Task: estimate the HSE06, on the structure from r2SCAN result for NaTa(BO3)2 (space group P-31c).
Answer: electronic permittivity in HSE06 3.11

Q: What does HSE06, on the structure from r2SCAN give for scheelite-type strontium tungsten oxide?
A: The electronic permittivity in HSE06 is 3.23.

Q: What does HSE06, on the structure from r2SCAN give for CsHfO(AsO4) (space group Pna21)?
A: The electronic permittivity in HSE06 is 2.98.

Q: What does HSE06, on the structure from r2SCAN give for K2Ti(BO3)2 (space group R-3m)?
A: The electronic permittivity in HSE06 is 3.30.

Task: estimate the HSE06, on the structure from r2SCAN result for K2Zr(BO3)2 (space group R-3m).
Answer: electronic permittivity in HSE06 2.92

Task: estimate the HSE06, on the structure from r2SCAN result for calcium chlorite (Ca(ClO2)2) (space group C2/m).
Answer: electronic permittivity in HSE06 2.87

Q: What does HSE06, on the structure from r2SCAN give for sodium metaborate (NaBO2) (space group R-3c)?
A: The electronic permittivity in HSE06 is 2.33.

Q: What does HSE06, on the structure from r2SCAN give for Bi3(TeO6)(BO3) (space group P63)?
A: The electronic permittivity in HSE06 is 4.52.